DFT results

According to r²SCAN ΔSCF, an O atom (neighbours In at 2.03 Å (which has 5 O), In at 2.07 Å (5 O), In at 2.13 Å (5 O); 3.86 Å from the defect) at an O vacancy with one H 2.3 Å away (charge -1; as H on metal; the missing O was bonded to 1 In and 2 Zn; the metals nearest to the vacant site are Zn at 1.5 Å, Zn at 1.6 Å, In at 1.8 Å, In at 3.0 Å and In at 3.7 Å) in amorphous In-Zn oxide (In:Zn = 5:1) (remark: not checked against measurements; a learned potential made the glass; it may ionize in a larger cell; metals trap two of the electrons, and in HSE06 such forms are almost never as stable as charge +1; without the cell's charged background, about 0.2 eV higher per unit of positive charge) has an O 1s binding energy relative to the average for oxygen in the defect-free film of -0.05 eV. At the HSE06 ΔSCF on r²SCAN geometries level, an O atom (neighbours Ga at 1.91 Å (which has 4 O), Zn at 2.01 Å (5 O), Zn at 2.03 Å (4 O), Zn at 2.09 Å (4 O); 3.14 Å from the defect) at an O vacancy holding two H (charge 0; as two H on metals; the missing O was bonded to 2 Ga and 1 Zn; nearest metals Ga at 1.7 Å, Ga at 2.9 Å, Ga at 3.1 Å, Zn at 3.6 Å and Ga at 3.7 Å) in amorphous gallium-zinc oxide (1:1 Ga:Zn) (remark: not checked against measurements; a learned potential made the glass; includes a lasting rearrangement of the glass) shows an O 1s binding energy relative to the average for oxygen in the defect-free film of 0.57 eV. At the HSE06 ΔSCF level, an O atom (bonded to 1 O at 1.43 Å and 1 Si at 1.65 Å with an angle of 107°; bonded to the added O; 1.2 Å into the amorphous SiO2 from the interface) at interstitial O (charge 0; 1.6 Å into the amorphous SiO2 from the interface) in a stack of amorphous InGaZnO4 with an amorphous SiO2 overlayer (remark: atoms' shifts narrowly missed their lab check; one small model of the interface) shows a XPS binding-energy shift of O 1s from the same atom's defect-free value of 1.37 eV. At the PBEsol ΔSCF on r²SCAN geometries level, interstitial hydrogen next to a lanthanum-for-hafnium substitution in HfSiO4 [I4_1/amd] (charge 0, atom: O with 1 Si at 1.60 Å, 1 Hf at 2.15 Å and 1 La at 2.29 Å, 2.3 Å from the defect) (remark: such values missed their lab check) shows an O 1s core-electron binding energy shift (ΔCEBE) relative to the pristine lattice of -0.42 eV. At the HSE06 ΔSCF on r²SCAN geometries level, a random atom in amorphous phase of In-Ga-Zn-O with 1:1:2 cation stoichiometry (no defects introduced) (remark: not checked against measurements; a learned potential made the glass) shows a chemical shift of the O 1s binding energy with respect to its average in the defect-free film, averaged over the 3 O atoms bound to 1 In and 2 Zn of -0.67 eV, a chemical shift of the O 1s binding energy with respect to its average in the defect-free film, averaged over the 9 O atoms bound to 1 In and 3 Zn of -0.10 eV, an average Zn 2p chemical shift from the mean zinc binding energy in the defect-free film (16 sites) of -0.04 eV, a Zn 2p core-level binding energy shift relative to the Zn average in the defect-free film (minimum over 16 sites) of -0.54 eV and an Eb(Zn 2p, highest of 16 sites) − Eb(Zn 2p, defect-free film mean) of 0.40 eV. At the HSE06 ΔSCF on r²SCAN geometries level, an O atom (neighbours Zn at 1.95 Å (which has 4 O), Zn at 1.98 Å (3 O), In at 2.08 Å (5 O), Zn at 2.23 Å (5 O); 2.74 Å from the defect) at an O vacancy with one H 4.2 Å away (charge -1; as H on metal; the missing O was bonded to 2 In, 1 Ga and 1 Zn; the metals nearest to the vacant site are In at 1.6 Å, In at 2.0 Å, Zn at 2.2 Å, Ga at 3.3 Å and Ga at 3.4 Å) in amorphous form of InGaZnO4 (remark: not checked against measurements; a learned potential made the glass; metals trap two of the electrons, and in HSE06 such forms are almost never as stable as charge +1; without the cell's charged background, about 0.2 eV higher per unit of positive charge) shows an O 1s binding energy relative to the average for oxygen in the defect-free film of -0.37 eV. At the LAK ΔSCF on r²SCAN geometries level, an O atom (neighbours Ga at 1.84 Å (which has 4 O), In at 2.03 Å (6 O), In at 2.08 Å (5 O); 2.5 Å from the defect) at interstitial H (charge -1; as H on metal; nearest metals In at 1.8 Å, In at 2.2 Å, In at 2.5 Å, Ga at 3.0 Å and Ga at 3.2 Å) in amorphous indium-gallium oxide (1:1 In:Ga) (remark: not checked against measurements; a learned potential made the glass; usually not the lowest form at this charge; without the cell's charged background, about 0.2 eV higher per unit of positive charge) shows an O 1s binding energy relative to the average for oxygen in the defect-free film of 0.08 eV. At the PBEsol ΔSCF on r²SCAN geometries level, an O atom (bonded to 2 Hf at 2.05 to 2.17 Å and 2 W at 2.08 to 2.34 Å; 2.4 Å from the defect's centre; 1.8 Å into the monoclinic HfO2(010) from the electrode's outer plane) at interstitial H (1.3 Å outside the electrode's outer plane) in a stack of monoclinic HfO2(010) between W(110) electrodes with 5.6 more O per nm² (remark: atoms' shifts narrowly missed their lab check; one small model of the interface) shows a XPS binding-energy shift of O 1s from the same atom's defect-free value of 0.28 eV, an initial-state part of the defect-induced O 1s BE shift (same atom, with vs. without the defect) of 0.33 eV and an O 1s ΔBE, final-state part (with defect minus without, same atom) of -0.05 eV. At the HSE06 ΔSCF on r²SCAN geometries level, interstitial nitrogen next to a niobium-for-hafnium substitution in monoclinic HfO2 [P2_1/c] (charge 0, on the O site with 3 Hf at 2.04 to 2.14 Å, atom: O with 1 N at 1.47 Å, 1 Nb at 2.01 Å and 2 Hf at 2.18 to 2.68 Å, part of the defect) (remark: such values missed their lab check) shows an O 1s BE shift referenced to the mean over O sites in the pristine host of 1.47 eV. At the HSE06 ΔSCF on r²SCAN geometries level, an O atom (of a hydroxyl; neighbours Zn at 2.03 Å (which has 5 O), Zn at 2.06 Å (4 O), In at 2.33 Å (6 O); H at 0.997 Å; 1.0 Å from the defect) at interstitial H (charge +1; as a hydroxyl; nearest metals Zn at 2.4 Å, In at 2.5 Å, Zn at 2.5 Å, In at 2.6 Å and Zn at 2.7 Å) in amorphous phase of In-Ga-Zn-O with 1:1:4 cation stoichiometry (remark: a learned potential made the glass; includes a lasting rearrangement of the glass; without the cell's charged background, about 0.2 eV higher per unit of positive charge) shows an O 1s binding energy relative to the average for oxygen in the defect-free film of 0.61 eV. According to r²SCAN ΔSCF on HSE06 geometries, an O atom (bonded to 1 In at 2.02 Å and 2 Hf at 2.05 to 2.17 Å; 2.3 Å from the defect's centre; 0.3 Å into the amorphous In3GaZn2O8 from the interface) at an O vacancy (charge +2; 0.7 Å into the amorphous In3GaZn2O8 from the interface) in a stack of amorphous In3GaZn2O8 with an amorphous HfO2 overlayer (remark: atoms' shifts narrowly missed their lab check; one small model of the interface) has a XPS binding-energy shift of O 1s from the same atom's defect-free value of 0.74 eV. According to HSE06 ΔSCF on r²SCAN geometries, an O atom (neighbours Ga at 1.85 Å (which has 4 O), Ga at 1.85 Å (4 O), Ga at 1.97 Å (5 O); 2.5 Å from the defect) at an O vacancy (charge 0; the missing O was bonded to 3 Ga; nearest metals Ga at 1.5 Å, Ga at 2.0 Å, Ga at 2.1 Å, In at 3.5 Å and Ga at 3.7 Å) in amorphous indium-gallium oxide (1:5 In:Ga) (remark: not checked against measurements; a learned potential made the glass) has an O 1s binding energy relative to the average for oxygen in the defect-free film of 0.39 eV.